With HSE06-D3(BJ)//r²SCAN+rVV10, we obtain for the etch step (*O)SiF3 + COF2(g) → *OCOF + SiF4(g) (COF2 breaking the last Si-O back bond; once the site has reacted with 1 HF) on α-quartz SiO₂(0001) slab at a geminal hydroxyl coverage of 9.7 OH/nm² (1.44 nm² surface cell) a computed thin-slab bandgap (before the etch step, surface states included) of 7.45 eV, a slab HOMO energy vs. vacuum before the reaction step of -9.12 eV, an E_LUMO − E_vac of the slab before reaction of -1.66 eV, a computed thin-slab bandgap (transition state, surface states included) of 7.30 eV, a computed HOMO–LUMO gap of the thin slab after the step (including surface states, any gaseous product removed) of 7.43 eV and a highest occupied orbital energy ε_HOMO of the slab relative to E_vac (post-step, any volatile product removed) of -9.10 eV.
With transition-state theory on HSE06-D3(BJ)//r²SCAN+rVV10, we obtain for HfCl4 adsorbed on a full inhibitor layer of (dimethylamino)trimethylsilane (bound by SiMe3(NMe2) + H* → SiC3H9* + C2H7N; 3.9 per nm²), less one molecule per cell, on a-Ta₂O₅ with a surface OH coverage of 4.7 per nm² (1.27 nm² surface unit cell, gas-phase pressure of 10 Pa) (remark: not checked against measurements; one patch of a glass that a learned potential made; the slab has a lower form; with estimated vibrations) a log₁₀ of the equilibrium fractional surface coverage of the undissociated molecule at 250 °C, reactions excluded of -3.9.
Calculations on the reaction Si-Si + HF → Si-F + H-Si of one molecule with one Si-Si bond in silicon-rich amorphous SiN:H network in which H makes up 13% of the atoms (Si₅₂N₅₆H₁₆ cell) (breaking one 2.6 Å bond picked to give a low-energy transition state, where the target Si bonds to 2 N and 2 Si and the outgoing Si to 1 N and 3 Si, making angles of 109°, 112° and 126° with the bond being broken) with rev-vdW-DF2 on r²SCAN+rVV10 geometries (remark: the same calculation in r2SCAN+rVV10 missed its lab check on reaction energies; the glass is a bond-switching model) yield an energy of reaction from the separated gas molecule and glass, negative when energetically favored of -1.26 eV.
Calculations on the etch step (*Si)2(*SiH)CH + HCl(g) → (*Si)2CH2 + *SiHCl (HCl breaking the C-Si dimer bond; C in place of the reacting Si atom) on (100) silicon with a 2×1 dimer reconstruction and every dimer atom singly H-terminated (1.18 nm² surface cell) with RPBE//r²SCAN+rVV10 (remark: not checked against measurements) yield a pre-reaction adsorption energy (negative = favorable) of 0.11 eV and a ΔE (separated reactants → product) of -1.32 eV.
Calculations on 2,2,6,6-tetramethyl-3,5-heptanedione (enol) adsorbed on clean TiN(100) (1.78 nm² supercell) with transition-state theory on rev-vdW-DF2//r²SCAN+rVV10 (remark: not checked against measurements) yield an Arrhenius activation energy for molecular desorption (250 °C) of 1.78 eV, a 150 °C rate constant for desorption as the intact molecule, as log10(k/s⁻¹) of -1.5, a 250 °C rate constant for desorption as the intact molecule, as log10(k/s⁻¹) of 2.6, a 350 °C rate constant for desorption as the intact molecule, as log10(k/s⁻¹) of 5.3 and a 450 °C rate constant for desorption as the intact molecule, as log10(k/s⁻¹) of 7.2.
Calculations on the gas-phase protolysis WF6 + N2H4 → W(NH2NH)F5 + HF with ωB97X-D3(BJ) yield a W-N distance (new bond, first product) of 1.98 Å, a Mayer bond index for the W-N bond formed in the first product of 1.60, a Hirshfeld charge of W in the first product of 0.84 e, a H-F distance (new bond, second product) of 0.93 Å and a BO_Mayer(H–F) of the new bond in product 2 of 0.97.
With ωB97M-V//r²SCAN+rVV10, we obtain for the reaction Al* + 3 F* + 2 PMe3(g) → Al vacancy + AlF3(PMe3)2(g) at a top Al atom (originally bonded to 5 F) on amorphous-phase AlF₃ (1.39 nm² surface cell) (remark: not checked against measurements; one site of one small amorphous model) a ΔE_rxn per atom removed (overall reaction) of 2.08 eV.
With rev-vdW-DF2, we obtain for the elementary step Al(C₂H₅)₃Cl* + * → Al(C₂H₅)₃* + Cl* on Al₃Ta(110) with Al termination (remark: the barrier may be too low, as DFT didn't follow the whole path) an Al–Cl distance in the transition state, breaking bond of 3.37 Å, a TS imaginary mode frequency with a frozen slab (absolute value) of 32 cm^-1, a net Bader charge of the adsorbate at the transition state of -0.94 e and a ZPE correction to the forward barrier of -0.01 eV.
With ωB97M-V/SMD//B3LYP-D4 with 12 explicit outer waters, we obtain for [Ti(C₆H₅O)(OH)₃(H₂O)] dissolved in water (trigonal bipyramidal, singlet, ligand bound by 1 phenolic O; ligand, in any protonation state: phenolate) a Σq_IAO(outer H2O) of 0.11 e.
With ωB97X-D3(BJ), we obtain for RuO₄ + HCHO → RuO₂(HCOO)(OH) (addition, gas phase) a Hirshfeld charge of Ru in the first reactant of 1.07 e, a length of the reacting H–C bond in the second reactant of 1.12 Å and a Mayer bond order (MBO) of the reactive H–C bond in the second reactant of 0.94.
With ωB97M-V/C-PCM//B3LYP-D4, we obtain for the formation of CH₃COOH and SiH(OH)₂(OSiH₃) from CH₃C(O)OOH and SiH(OH)₂(SiH₃) in aqueous solution (undissociated solutes at 1 mol L⁻¹ in pure water, no explicit solvent molecules) (remark: checked against only a few measurements) a ΔrG(25 °C) of -552.8 kJ/mol.
Calculations on the reaction HfBr3* + F* → Hf vacancy + HfFBr3(g) at a top Hf atom (originally bonded to 6 F) on amorphous-phase HfF₄ (1.39 nm² surface cell) with RPBE//r²SCAN+rVV10 (remark: not checked against measurements; a state may be metastable; one site of one small amorphous model) yield an E_des(etch product) of -0.11 eV.
Calculations on a Zr atom (bonded to 4 Cl, and to O and Ir of the surface) of intact adsorbed ZrCl4 on (2×2) phase of fcc-site O on Ir(111) at 1/4 ML coverage (adsorbed at an areal density of 0.98/nm²) with r²SCAN ΔSCF on r²SCAN+rVV10 geometries (remark: its lab check passed, but had no case like this; its calibration, in a metal, may not carry over; less sure for a transition metal in a compound) yield a Zr 3d5/2 core-level binding energy (CLBE, Fermi-level reference, aligned to one measured peak) of 181.04 eV.
Calculations on the reaction Al(acac)* → Al* + acac* on Mo(111) (acac: acetylacetonate) with harmonic transition-state theory on optB88-vdW//rev-vdW-DF2 (remark: the same calculation in rev-vdW-DF2 missed its lab check on barriers; DFT didn't follow the whole path) yield a decadic logarithm of the forward rate coefficient in s⁻¹ at 200 °C of 4.7, a decadic logarithm of the forward rate coefficient in s⁻¹ at 300 °C of 6.2, a decadic logarithm of the forward rate coefficient in s⁻¹ at 400 °C of 7.3 and a log10(k_rev/s⁻¹) at 300 °C, per site at unit coverages of 5.3.
Calculations on In on Y's site in cubic Y2O3 (Ia-3) (on the 8a site with 6 O neighbours at a mean 2.28 Å) with r²SCAN with HSE06 band edges yield a zero-phonon line for hole capture in charge state -2 of 4.45 eV, a structural relaxation energy after a defect of charge -2 captures a hole of 1.36 eV, an avg. phonon energy (h⁺ capture at q = -2) of 43 meV, a lower bound on the HR factor for hole capture at charge -2 of 31.6, a ΔEb (classical, nonradiative hole capture, q = -2) of 1.76 eV and a PL FWHM (300 K, hole capture, initial charge -2) of 0.69 eV.
Calculations on O-deficient orthorhombic Pca2_1 Hf₀.₇₅Zr₀.₂₅O₂ with uncompensated vacancies on 1.56% of the O sites (fully relaxed, one Hf₂₄Zr₈O₆₃ special quasirandom structure (SQS), single-domain, x_1 along the long axis and x_3 along P, with P referenced to fluorite) with DFT-PBEsol (remark: not checked against measurements) yield an elastic stiffness constant C44 of 88 GPa, an elastic stiffness constant C55 of 90 GPa and an elastic stiffness constant C66 of 130 GPa.
With PBEsol on rescaled r²SCAN geometries (VASP), we obtain for Ga-site Cd at the (111) ISF in GaP (F-43m) (charge state -1, relative to its bulk site on the lower-energy side of the polar fault) (remark: not checked against measurements; uncertain by about 0.005 eV from the potential step across the fault) a site energy at 0.4 Å from the fault center toward the cation face (hexagonal stacking) of -0.031 eV and an E_site (hexagonal stacking, 2.8 Å from the fault midplane toward the anion face) of -0.019 eV.
Calculations on the gas-phase dissociative ionization e⁻ + Co(allyl)(CO) → Co(CO)⁺ + allyl + 2 e⁻ with B2GP-PLYP-D3(BJ)//ωB97X-D3(BJ) (remark: not checked against measurements) yield a thermodynamic energy threshold E_thr at 0 K of 9.57 eV.
Calculations on gaseous ZrF4(NMe3) (name: tetrafluoro(trimethylamine)zirconium) with B2GP-PLYP-D3(BJ)//ωB97X-D3(BJ) (remark: not checked against measurements; the ion is at best metastable; a dipole-bound anion wouldn't show in this basis) yield an electron affinity (adiabatic) of -0.24 eV.
With binary-encounter-Bethe (BEB) theory on Hartree-Fock orbitals with an ωB97M-V threshold, we obtain for gaseous FeH(CO)2 (name: dicarbonylhydridoiron) (remark: not checked against measurements; Hartree-Fock's electronic state may differ from DFT's; a ground state's spin is unsure) a maximum total electron-impact ionization cross section of 8.40 Å² and an E(σ_max) for electron-impact ionization of 95 eV.
With r²SCAN+rVV10, we obtain for polar orthorhombic ZrO₂ (space group 29) with cation-site Y at 6.25% and compensating O vacancies on 1.56% of the O sublattice ((111) epitaxial film, biaxial strain of -2%, alloy modelled by one Zr₃₀Y₂O₆₃ SQS, spatially uniform switching via a tetragonal structure) (remark: not checked against measurements) an energy barrier to polarisation reversal, ΔEb of 27.9 meV per formula unit, a total energy change on polarization reversal with the dopant configuration frozen of 15.8 meV per formula unit, a Ps along c (ΔP/2) of 50.4 μC cm⁻² and a spontaneous polarization in the film thickness direction of 30.0 μC cm⁻².
Calculations on the aqueous conversion of [AsO2(HO2)2(OH)]²⁻ (trigonal bipyramidal, singlet, ligand bound by 2 O, protonated at O ×2) to [AsO(HO2)2(OH)3]²⁻ (octahedral, singlet, ligand bound by 2 O, protonated at O ×2) (balanced by liquid water; ligand, in any protonation state: peroxide) with LC-ωPBE-D3(BJ)/SMD//B3LYP-D4 with no outer waters (remark: not checked against measurements) yield a Gibbs energy change under standard-state conditions at 25 °C of 24.5 kJ/mol.
Calculations on polar orthorhombic (Pca21) Hf0.75Zr0.25O2 with Sc on 6.25% of the cation sites and compensating vacancies on 1.56% of the O sites (stress-free, one quasi-random Hf23Zr7Sc2O63 cell) with r²SCAN+rVV10 yield an average QTAIM atomic charge of Sc of 2.12 e, an average QTAIM atomic charge of Hf of 2.73 e, an average QTAIM atomic charge of Zr of 2.69 e and an average QTAIM atomic charge of O of -1.36 e.
With ωB97M-V/SMD//B3LYP-D4, we obtain for the aqueous reaction Si(OSiH₃)₂(NH₂)-OSiH₃ + H₃O⁺ (acid hydrolysis of the Si-O bond, silicon oxynitride cluster model) (1 M etchant, 3 more waters treated explicitly, associative channel) (remark: this method missed its lab check) a TS4 Gibbs energy ΔG referenced to the separate reactants at 25 °C (Si–O bond rupture) of 27.3 kJ/mol and a free energy of the product complex with respect to the isolated reactants at 25 °C of 13.1 kJ/mol.
Calculations on the reaction SnH3* → SnH* + H2(g) (elimination from an adsorbed fragment; the group's H leaves with one of its own H atoms) at two bonded surface atoms (Ge-SnH3 and Ge-H) on otherwise H-covered Ge(110) (1.36 nm² cell) with ωB97M-V//r²SCAN+rVV10 (remark: not checked against measurements; the surface rearranged as it relaxed) yield a reaction energy to the separated products of 0.71 eV, a reaction energy with products still adsorbed of 0.59 eV and an E_des of the gaseous product of 0.12 eV.
With HSE06 on r²SCAN geometries, we obtain for an In atom (neighbours O at 2.09, 2.18, 2.20, 2.22 and 2.23 Å; nearest metal Ga at 3.26 Å; 2.3 Å from the defect) at an O vacancy (charge +1; the missing O was bonded to 2 In and 1 Ga; nearest metals Ga at 1.9 Å, In at 2.2 Å, In at 2.3 Å, Zn at 2.9 Å and In at 3.7 Å) in amorphous mixed oxide of indium, gallium and zinc in the atomic proportions 1:2:1 (remark: a learned potential made the glass; this form is never the stable one in HSE06) a site-projected s spin magnetisation (PAW sphere) of 0.008 electrons, an atomic p spin population (PAW sphere) of 0.007 electrons and a d-orbital spin population in the atom's PAW sphere of 0.004 electrons.
With LAK + Boltzmann transport, we obtain for hcp Ru(0001) roughened by 0.5 monolayer of its own atoms on random lattice sites (mean of 2 samples, 101 Å² surface cell) (remark: the same calculation in r2SCAN missed its lab check) a diffuse scattering fraction 1 - p (0 for specular scattering) of 0.771 and a (ρ − ρ_bulk)·d per surface of a thick film of 5.53 μΩ cm nm.
Calculations on Co on Hf's site in Hf (P63/mmc) with PBEsol on r²SCAN geometries (remark: not checked against measurements) yield a heat of solution of Co from bulk cobalt of 0.87 eV.
Calculations on a Zn atom (bonded to 4 O; 2.72 Å from the defect) at an O vacancy (charge +2; the missing O was bonded to 1 Ga and 3 Zn; nearest metals Zn at 2.2 Å, Ga at 2.5 Å, Zn at 2.6 Å, Zn at 2.7 Å and Zn at 3.4 Å) in amorphous In-Ga-Zn oxide (In:Ga:Zn = 1:3:6) with LAK on r²SCAN geometries (remark: such values missed their lab check; a learned potential made the glass; the sign means little, as η is near 1) yield a ⁶⁷Zn quadrupole coupling C_Q (eQV_zz/h) of 16.4 MHz.
Calculations on the reaction EtOH → OEt* + H* (by O-H scission; EtOH = ethanol) on Co(0001) (clean surface) (0.84 nm² surface unit cell, gas-phase pressure of 10 Pa) with transition-state theory on r²SCAN+rVV10 (remark: this method missed its lab check on sticking probabilities; assumes that the H is carried off; with estimated vibrations) yield a log10 of net reaction events per site per second at 150 °C, disregarding competing reactions of 0.8, a log10 of net reaction events per site per second at 250 °C, disregarding competing reactions of 0.8, a log10 of net reaction events per site per second at 350 °C, disregarding competing reactions of 0.9 and a log10 of net reaction events per site per second at 450 °C, disregarding competing reactions of 1.0.
Calculations on bond scission in SiH₄* yielding SiH₃* + H* on Si-terminated CoSi₂(111) after adsorption of an additional 16.1 Si atoms nm⁻² (surface cell area 1.12 nm²) with RPBE//rev-vdW-DF2 (remark: the reactant is unbound in this method, so this means little) yield an ETS − EIS, with the adsorbed reactant as initial state of 0.76 eV.
Calculations on a Ga atom (with a share of the trapped electrons; neighbours O at 1.90, 1.94 and 1.99 Å; nearest metal Ga at 2.46 Å; 1.87 Å from the defect) at an O vacancy (charge 0; the missing O was bonded to 3 Ga; nearest metals Ga at 1.7 Å, Ga at 1.9 Å, Ga at 3.1 Å, Ga at 3.2 Å and Ga at 3.7 Å) in Ga₂O₃ (amorphous) with HSE06 ΔSCF on r²SCAN geometries (remark: not checked against measurements; a learned potential made the glass; includes a lasting rearrangement of the glass) yield a Ga 2p binding energy relative to the average for gallium in the defect-free film of -0.49 eV.